Computed values

(110)-oriented TiO₂/SnO₂ superlattice in the rutile structure, alternating 2 and 2 cation layers, stress-free, space group P1̄ by r²SCAN+rVV10 (remark: not checked against measurements) → O weight at the valence band maximum (VBM) 0.99, Ti contribution to the conduction band minimum 0.50, Sn contribution to the conduction band minimum 0.26, O contribution to the conduction band minimum 0.24
clean RuAl(110) surface, Cl atom (bonded to Al and 2 Ru of the surface; one of 3 alike) of reacted SiMeCl3 (split into CH3Si (on Al and Ru) and 3 × Cl (on Al and Ru)), adsorption density 1.00 nm⁻² by PBEsol ΔSCF on r²SCAN+rVV10 geometries (remark: its lab check passed, but had no case like this; other products may be lower) → Fermi-referenced Cl 2p3/2 XPS binding energy calibrated to a single measured peak 199.00 eV
gaseous CF3CF=CHF, name: (Z)-1,2,3,3,3-pentafluoropropene by binary-encounter-Bethe (BEB) theory on Hartree-Fock orbitals with an ωB97M-V threshold (remark: not checked against measurements) → k_iz (Maxwellian, T_e = 2 eV) 5.3e-17 m³/s, k_iz (Maxwellian, T_e = 3 eV) 5.2e-16 m³/s, k_iz (Maxwellian, T_e = 5 eV) 4.5e-15 m³/s, k_iz (Maxwellian, T_e = 10 eV) 3.5e-14 m³/s
Si(001)-(2×1), bare except at the reaction site, reaction H* + H* → H2(g) (recombinative desorption) at the two atoms of one dimer (Si-H and Si-H), 2.36 nm² supercell by rev-vdW-DF2//r²SCAN+rVV10 (remark: r2SCAN+rVV10 missed its lab check on barriers) → E_a 2.32 eV, E_a,rev (from adsorbed products) 0.56 eV
gaseous SiF4(NHMe2) by PBE0-D3(BJ) → magnitude of the dipole moment 6.26 D, orbital energy of the HOMO -9.37 eV, calculated ε_LUMO − ε_HOMO 8.81 eV, zero-point vibrational energy (ZPVE) 287.4 kJ mol⁻¹, S°(298 K) 394 J/(mol K), harmonic wavenumber of the strongest infrared band 853 1/cm
gas-phase reaction Al(vinyl)3 → AlH(vinyl)2 + C2H2 by transition-state theory on r²SCAN-D4//PBE0-D3(BJ) (remark: not checked against measurements; the saddle lies below the separated products) → base-10 logarithm of the high-pressure limiting rate constant (in s⁻¹) at 200 °C -7.0, base-10 logarithm of the high-pressure limiting rate constant (in s⁻¹) at 300 °C -3.3, base-10 logarithm of the high-pressure limiting rate constant (in s⁻¹) at 400 °C -0.7
decomposition of adsorbed CH₂NH to adsorbed CHNH and adsorbed H on silicon-terminated HfSi(210) (indexed with b < c < a) by harmonic transition-state theory on r²SCAN+rVV10//rev-vdW-DF2 (remark: the same calculation in rev-vdW-DF2 missed its lab check on barriers) → log10 k_f(200 °C) in s⁻¹ 6.7, log10 k_f(300 °C) in s⁻¹ 7.9, log10 k_f(400 °C) in s⁻¹ 8.7, base-10 logarithm of the per-site reverse rate constant in s⁻¹ at 300 °C and unit coverages 8.8, log10 of the reactive sticking probability at 300 °C 0.0
Ruddlesden-Popper Sr4Ti3O10, (001) film at +3% biaxial strain, space group Aea2, the ideal Ruddlesden-Popper cell's axes a ≤ b by PBEsol (remark: the same calculation in PBEsol on the r2SCAN+rVV10 structure missed its lab check; the Ruddlesden-Popper cell can't hold tilts that may lower it) → optical dielectric constant along the a axis 5.18, ε_∞ (E ∥ b) 5.18, high-frequency dielectric constant along c 5.32
clean NiAl(110) surface, C atom (bonded to 3 H, and to Al and 2 Ni of the surface) of intact adsorbed CH3, adsorption density 1.08 nm⁻² by RPBE ΔSCF on r²SCAN+rVV10 geometries (remark: its lab check passed, but had no case like this) → Fermi-referenced C 1s XPS binding energy calibrated to a single measured peak 284.11 eV
isolated neutral Li–B diatomic system, lowest-energy electronic solution found, vs. two non-interacting atoms by scalar-relativistic PBE0 (remark: not checked against measurements) → two-body interaction energy at 0.25 Å separation 306.2 eV, two-body interaction energy at 0.3 Å separation 211.5 eV, two-body interaction energy at 0.35 Å separation 149.6 eV, two-body interaction energy at 0.4 Å separation 107.8 eV, two-body interaction energy at 0.45 Å separation 79.27 eV, two-body interaction energy at 0.5 Å separation 59.42 eV
GeH₄ on a free-standing WSe₂ monolayer, molecular adsorbate, areal density 0.66 nm⁻² by r²SCAN+rVV10 → minimum non-bonding separation of adsorbate Ge from surface Se 4.02 Å, largest adsorption-induced change in Ge-H bond length 0.003 Å
Cu self-diffusion along the coincidence interface of Cu(111) with Ti(0001), 4:3 coincidence cell, rotation angle 30°, Ti strained by -0.6% and -0.6% by RPBE (remark: the same calculation in r2SCAN missed its lab check; an idealized interface; metastable, as the host can rebuild around the defect; may depend on the cell's width) → activation energy difference relative to bulk diffusion, along the easiest direction -0.51 eV
a-Al₂O₃ (7.2 OH/nm²), C atom (bonded to 2 H and 2 C; one of 2 alike) of intact adsorbed BuNH2, adsorption density 0.90 nm⁻² by HSE06 ΔSCF on r²SCAN+rVV10 geometries (remark: not checked against measurements; one small patch, and a learned potential made the glass; the surface is metastable, as it has a lower form) → core-level C 1s binding-energy shift (relative to C bonded to 2 H and 2 C in gaseous BuNH2, 1.52 and 1.52 Å from its heavy neighbours) -0.20 eV
adsorbed SiH₃SiH₂ on Ru(101̄1) by RPBE//rev-vdW-DF2 (remark: the same calculation in rev-vdW-DF2 missed its lab check; some starts fell apart, so it may be short-lived) → formation energy referenced to gas-phase SiH₄ and H₂ -1.97 eV
baddeleyite-type HfO₂, Ti–vacancy defect pair (Ti_Hf–V_O), charge -2, spin 1, on the O site with 4 Hf at a mean 2.20 Å, about C1 symmetry, nucleus: Hf with 7 O at 2.07 to 2.26 Å, 3.39 Å from the atom with the most spin by r²SCAN on HSE06 geometries → atomic spin population (Voronoi partitioning) 0.017 electrons
gaseous InCl2, name: indium dichloride by r²SCAN-D4//ωB97X-D3(BJ) (remark: not checked against measurements) → vertical ionisation energy (VIE) 9.17 eV, ionization energy (adiabatic) 8.24 eV, vertical first electron affinity 2.59 eV, adiabatic EA 3.20 eV, E(neutral) − E(anion) at the anion's equilibrium geometry 3.57 eV